DFT results

formula, system, method, result
gaseous Ga(PH3)⁻, "triplet, anion of: (phosphine)gallium", ωB97X-D3(BJ), Ga–P distance 2.554 angstrom
first intermediate in the aqueous cleavage of the Ga-P bond of Ga(OH)2(H2O)-PH2 (a cluster model of GaP) by acetic acid, "3 further explicit waters, etchant at 1 mol/L, a path on which the metal first binds the new group; at this point: with the bond whole and a new group other than water on the metal", B3LYP-D4/C-PCM, Ga-P bond distance (bond to the leaving group) 2.326 angstrom
third transition state (TS3) in the mechanism by which HF breaks the Ga–P bond of Ga(OH)2(H2O)-PH2 (a cluster representing GaP) in water, "4 further explicit waters, etchant at 1 mol/L, a path on which the metal first binds the new group; at this point: Ga-P breaks", B3LYP-D4/C-PCM, Ga-P bond distance (bond to the leaving group) 3.055 angstrom; imaginary-mode frequency ν_i (magnitude) 50 cm-1
second intermediate in the aqueous oxidation of the Ga-P bond of Ga(OH)2(H2O)-PH2 (a cluster model of GaP) by HO2⁻, "3 further explicit waters, etchant at 1 mol/L, multistep oxidation; at this point: with the bond whole and no new group other than water on the metal after the oxidant has split", B3LYP-D4/C-PCM, Ga-P bond distance (bond to the leaving group) 2.391 angstrom
first saddle point along the Ga–P bond-breaking path for Ga(OH)2(H2O)-PH2 (GaP cluster model) + H2O in the aqueous phase, "6 further explicit waters, in pure water, hydrolysis; at this point: 2 H transfers", B3LYP-D4/C-PCM, Ga-P bond distance (bond to the leaving group) 2.374 angstrom; imaginary-mode frequency ν_i (magnitude) 1116 cm-1
second transition state (TS2) on the pathway in which OH⁻ attacks Ga(OH)2(H2O)-PH2 (a cluster representing GaP) in water and breaks its Ga–P bond, "2 further explicit waters, etchant at 1 mol/L, hydrolysis; at this point: H transfer", B3LYP-D4/C-PCM, Ga-P bond distance (bond to the leaving group) 4.007 angstrom; imaginary-mode frequency ν_i (magnitude) 860 cm-1
fourth transition state in the aqueous oxidation of the Ga-P bond of Ga(OH)2(H2O)-PH2 (a cluster model of GaP) by Cl2, "3 further explicit waters, etchant at 1 mol/L, multistep oxidation; at this point: Ga-P breaks", B3LYP-D4/C-PCM, Ga-P bond distance (bond to the leaving group) 2.677 angstrom; imaginary-mode frequency ν_i (magnitude) 55 cm-1
the first transition state in the aqueous cleavage of the Ga-P bond of Ga(OH)2(H2O)-PH2 (a cluster model of GaP) by acid hydrolysis with H3O⁺, "3 further explicit waters, etchant at 1 mol/L, hydrolysis; at this point: H transfer", B3LYP-D4/C-PCM, Ga-P bond distance (bond to the leaving group) 2.351 angstrom; imaginary-mode frequency ν_i (magnitude) 1094 cm-1